At the r2SCAN + Landauer transport level, the Σ11 (441)/(-2-25)[1-10] asymmetric tilt grain boundary in bcc Mo (remark: this method missed its lab check; may not be converged) shows a resistance-area product of 1.03 fΩ m², an average reflection probability R for electrons incident from the (441) grain of 54.4 %, an average reflection probability R for electrons incident from the (-2-25) grain of 55.8 % and an area-normalized Landauer conductance of 0.5365 ×10¹⁵ S/m².

At the PBEsol + Landauer transport level, the asymmetric 22.6° grain boundary (13 -11 3)/(7 13 -9) (Σ13) in fcc Cu (remark: the same calculation in r2SCAN missed its lab check; a form of nearly equal energy has another resistance) shows a resistance-area product of 0.184 fΩ m², an average reflection probability R for electrons incident from the (13 -11 3) grain of 19.1 %, an average reflection probability R for electrons incident from the (7 13 -9) grain of 15.7 % and an area-normalized Landauer conductance of 0.9445 ×10¹⁵ S/m².

According to LAK + Landauer transport, a junction of one Al-terminated and one Al2-terminated θ-CuAl2(110) electrode separated by a layer of Cl with an areal density of 8.2 atoms nm⁻² (stacking from bottom to top, close-packed rows parallel) (remark: the same calculation in r2SCAN missed its lab check on sharp joins of pure metals; an idealized interface; tunneling, so only an order of magnitude) has a resistance-area product of 275 fΩ m², an average reflection probability R of 99.6 % and an area-normalized Landauer conductance of 0.003622 ×10¹⁵ S/m².

According to LAK + Landauer transport, the a fault with a vector of about [0.44 -0.38 0.5], which began as the Ni-rich antiphase boundary on (2 1 0) with displacement vector 1/2[1 -1 1] in CsCl-type NiAl (remark: the same calculation in r2SCAN missed its lab check on pure metals' clean boundaries; it slid to another displacement vector as it relaxed) has a resistance-area product of 0.398 fΩ m², an average reflection probability R of 28.7 % and an area-normalized Landauer conductance of 0.7220 ×10¹⁵ S/m².

According to LAK + Landauer transport, the asymmetric 78° grain boundary (5 1 3)/(-5 2 1) in MnP-type NiSi (remark: the same calculation in r2SCAN missed its lab check on pure metals' clean boundaries) has a resistance-area product of 1.66 fΩ m², an average reflection probability R for electrons incident from the (5 1 3) grain of 50.7 %, an average reflection probability R for electrons incident from the (-5 2 1) grain of 49.7 % and an area-normalized Landauer conductance of 0.3025 ×10¹⁵ S/m².

According to LAK + Landauer transport, the Σ19 (331)[1-10] symmetric tilt grain boundary in fluorite CoSi2 (remark: the same calculation in r2SCAN missed its lab check on pure metals' clean boundaries) has a resistance-area product of 1.15 fΩ m², an average reflection probability R of 47.8 % and an area-normalized Landauer conductance of 0.4171 ×10¹⁵ S/m².

According to PBEsol + Landauer transport, the bcc Mo(110) / 7.1 C atoms per nm² / bcc W(110) junction (bottom layer first, strain at most 0.3%, close-packed rows parallel) (remark: the same calculation in r2SCAN missed its lab check on sharp joins of pure metals; an idealized interface; a lower structure may exist) has a resistance-area product of 0.944 fΩ m², a ⟨R⟩ for electrons impinging from the bottom Mo lead of 56.4 %, a mean probability of electron backscattering into the upper W for incidence from that side of 41.6 % and an area-normalized Landauer conductance of 0.5188 ×10¹⁵ S/m².

According to r2SCAN + Landauer transport, the asymmetric 43.2° grain boundary (5 -8 4)/(-10 -2 1) (Σ35) in L12 Ni3Si (remark: this method missed its lab check on pure metals' clean boundaries; may depend on the cell's size; a form of nearly equal energy has another resistance; without spin, though a magnetic state lies lower) has a resistance-area product of 9.24 fΩ m², an average reflection probability R for electrons incident from the (5 -8 4) grain of 74.7 %, an average reflection probability R for electrons incident from the (-10 -2 1) grain of 72.9 % and an area-normalized Landauer conductance of 0.07988 ×10¹⁵ S/m².

At the r2SCAN + Landauer transport level, the Σ9(114) symmetric [1-10] tilt boundary in face-centered cubic iridium (remark: this method missed its lab check; a lower structure may exist) shows a resistance-area product of 0.553 fΩ m², an average reflection probability R of 53.1 % and an area-normalized Landauer conductance of 0.9600 ×10¹⁵ S/m².

According to PBEsol + Landauer transport, the bcc W(110) / Al-terminated θ-CuAl2(110) junction (bottom layer named first, 11:4 surface-cell coincidence, residual strain ≤ 2.3%, close-packed rows at 13° to those of the preceding crystal) (remark: the same calculation in r2SCAN missed its lab check on sharp joins of pure metals; an idealized interface; may not be converged; a lower structure may exist) has a resistance-area product of 2.74 fΩ m², a ⟨R⟩ for electrons impinging from the bottom W lead of 69.9 %, a R̄ (incident from the upper CuAl2) of 71.2 % and an area-normalized Landauer conductance of 0.2579 ×10¹⁵ S/m².

At the r2SCAN + Landauer transport level, the hcp Ru(0001) / 7.2 F atoms per nm² / CsCl-type RuAl(110) junction (listed from the bottom up, matched at 15:8 surface cells, strained by up to 2%, close-packed rows parallel) (remark: this method missed its lab check on sharp joins of pure metals; an idealized interface; a lower structure may exist) shows a resistance-area product of 1.95 fΩ m², a ⟨R⟩ for electrons impinging from the bottom Ru lead of 77.0 %, a R̄ (incident from the upper RuAl) of 71.8 % and an area-normalized Landauer conductance of 0.3821 ×10¹⁵ S/m².

At the PBEsol + Landauer transport level, the asymmetric 52.2° grain boundary (3 -4 0)/(2 -11 10) (Σ75) in CsCl-type RhAl (remark: the same calculation in r2SCAN missed its lab check on pure metals' clean boundaries) shows a resistance-area product of 5.24 fΩ m², an average reflection probability R for electrons incident from the (3 -4 0) grain of 69.2 %, an average reflection probability R for electrons incident from the (2 -11 10) grain of 69.1 % and an area-normalized Landauer conductance of 0.1320 ×10¹⁵ S/m².

At the LAK + Landauer transport level, the fcc Rh(111) / MnP-type PtSi(010) junction (listed from the bottom up, matched at 16:3 surface cells, strained by up to 2.2%, each crystal's close-packed rows turned from the last one's by 8°) (remark: the same calculation in r2SCAN missed its lab check on sharp joins of pure metals; an idealized interface) shows a resistance-area product of 1.78 fΩ m², a ⟨R⟩ for electrons impinging from the bottom Rh lead of 86.0 %, a R̄ (incident from the upper PtSi) of 25.1 % and an area-normalized Landauer conductance of 0.3117 ×10¹⁵ S/m².

According to PBEsol with spin–orbit coupling + Landauer transport, the (1 0 11) symmetric tilt boundary with tilt axis [010] in C11b WSi2 (remark: the same calculation in r2SCAN missed its lab check on pure metals' clean boundaries; sensitive to the cell, as the crystal has few channels) has a resistance-area product of 8.85 fΩ m², an average reflection probability R of 58.0 % and an area-normalized Landauer conductance of 0.06557 ×10¹⁵ S/m².

At the r2SCAN + Landauer transport level, the C54 TiSi2(001) / 7 atomic planes of N-terminated rock-salt TiN(111) / hcp Ru(0001) junction (listed from the bottom up, matched at 3:7:9 surface cells, strained by up to 2.7%, each crystal's close-packed rows turned from the last one's by 18° then 19°, with a the shortest axis and c the longest) (remark: this method missed its lab check on sharp joins of pure metals; an idealized interface) shows a resistance-area product of 3.23 fΩ m², a mode-averaged reflection probability of electrons injected from the bottom TiSi2 electrode of 58.5 %, a mean probability of electron backscattering into the upper Ru for incidence from that side of 86.8 % and an area-normalized Landauer conductance of 0.2248 ×10¹⁵ S/m².

According to LAK + Landauer transport, the heterophase boundary joining fcc Cu(111) to I4/mmm-structured Pt2Si(112) (bottom layer named first, 16:4 surface-cell coincidence, residual strain ≤ 2.4%, close-packed rows at 10° to those of the preceding crystal) (remark: the same calculation in r2SCAN missed its lab check on sharp joins of pure metals; an idealized interface) has a resistance-area product of 1.02 fΩ m², a ⟨R⟩ for electrons impinging from the bottom Cu lead of 57.6 %, a R̄ (incident from the upper Pt2Si) of 38.9 % and an area-normalized Landauer conductance of 0.4728 ×10¹⁵ S/m².